{"formula": "trigonal Sb₂SeY₃", "sg": "P3̄m1", "xc": "DFT-PBEsol", "theoretical band gap Eg [eV]": 0.00}
{"formula": "orthorhombic ordered LaAu₂Zn₁.₅Cd₀.₅", "sg": "C222", "xc": "DFT (r2SCAN)", "D(E) averaged from about 0.4 eV below to about 0.4 eV above EF [states/eV per atom]": 0.516, "highest Γ-point phonon frequency of the simulation cell [1/cm]": 167.6, "excess enthalpy over a mechanical mixture of I4/mmm LaAu₂Zn₂ and I4/mmm LaAu₂Cd₂ [meV/atom]": 10.24}
{"formula": "trigonal ordered Mg₀.₂₅Hg₀.₇₅S", "sg": "P3m1", "xc": "hybrid DFT (HSE06)", "a [Å]": 4.152, "cell length c [Å]": 13.48, "ρ_calc [g/cm3]": 6.225, "avg. NN distance rNN [Å]": 2.523, "shortest Mg–neighbor distance in the first coordination shell [Å]": 2.462, "maximum first-shell Mg–neighbour separation r_max [Å]": 2.492}
{"formula": "thortveitite-type scandium pyrogermanate", "sg": "C2/m", "xc": "DFT (r2SCAN)", "average distance from the Ge site to its 4 nearest neighbors [Å]": 1.747}
{"formula": "cubic AlCoHfRu", "sg": "F4̄3m", "xc": "DFT-PBEsol", "D(E) averaged from about 0.2 eV below to about 0.2 eV above EF [states/eV per atom]": 0.111, "shear modulus (VRH average) [GPa]": 108.0, "VRH Young's modulus [GPa]": 275.3, "C11 [GPa]": 357.1, "C12 [GPa]": 126.9, "C44 [GPa]": 103.5}
{"formula": "monoclinic Al₃In₄P₆Sb", "sg": "Cm", "case": "+4.5% [001]/[010] shear strain", "xc": "hybrid DFT (HSE06)", "remark": "without LO-TO splitting", "highest phonon wavenumber at q = 0 (without LO–TO splitting) [1/cm]": 434}
{"formula": "La3YSb4", "sg": "Cmmm", "xc": "DFT-PBEsol", "ΔEf [eV/atom]": -1.23}
{"formula": "PdF4", "sg": "Fdd2", "case": "+2.4% biaxial strain in the (001) plane, other dimensions held", "xc": "DFT (r2SCAN)", "remark": "without LO-TO splitting", "highest phonon wavenumber at q = 0 (without LO–TO splitting) [1/cm]": 666}
{"formula": "trigonal DyN₃Zr₂", "sg": "P3̄m1", "xc": "DFT-PBEsol", "net magnetization [μB/atom]": 0.78}
{"formula": "Y2Se2Te", "sg": "P-3m1", "xc": "hybrid DFT (HSE06)", "theoretical band gap Eg [eV]": 1.99}
{"formula": "rhombohedral lanthanum dibromide", "sg": "R3m", "case": "(0001)-plane biaxial strain: +1.2%", "xc": "HSE06+D3(BJ)", "lowest zone-centre optic mode frequency (negative when imaginary) [1/cm]": -66.75}
{"formula": "CaMgTe2", "sg": "P-4m2", "xc": "DFT-PBEsol", "remark": "doubtful: the cell and its end members may not have kept one structure", "excess enthalpy over a mechanical mixture of F4̄3m MgTe and F4̄3m CaTe [meV/atom]": 24.09}
{"formula": "Cs2PtF4Cl2", "sg": "I4/mmm", "case": "+2% uniaxial strain along [001], other dimensions held", "xc": "DFT-PBEsol", "theoretical minimum direct energy gap [eV]": 2.066}
{"formula": "orthorhombic Ge₂MoNb₃Si₂", "sg": "Pmm2", "xc": "DFT (r2SCAN)", "remark": "doubtful: it relaxed to a cell whose proportions differ from the given one's by over 8%", "ΔEf [eV/atom]": -0.23}
{"formula": "rhombohedral vanadium disulfide", "sg": "R3̄m", "case": "constrained to the TaS₂ lattice", "xc": "hybrid DFT (HSE06)", "net magnetization [μB/atom]": 0.33}
{"formula": "monoclinic BrI₂", "sg": "C2", "case": "+3% uniaxial deformation along [010]", "xc": "MACE-MPA-0+D3(BJ) (machine-learned potential)", "lowest zone-centre optic mode frequency (negative when imaginary) [1/cm]": 22.83}